At the r²SCAN with HSE06 band edges + a polaron self-interaction correction level, Sc on Si's site in 4H-SiC (space group P63mc) (on the 2a site with 4 C neighbours at a mean 1.88 Å, in the growth that favours it most, with chemical potentials relative to the elements of -1.22 eV for Sc and -0.53 eV for Si) (remark: not checked against measurements) shows a formation energy in the 0 charge state with the Fermi level at the valence band maximum of 3.49 eV.
According to r²SCAN+rVV10 with HSE06 band edges, Li on Zn's site in ZnTe (space group F-43m) (in the growth that favours it most, with chemical potentials relative to the elements of -1.77 eV for Li and -1.07 eV for Zn) (remark: not checked against measurements) has a formation energy in the -1 charge state with the Fermi level at the valence band maximum of 1.00 eV and a formation energy with the Fermi level at midgap of -0.16 eV.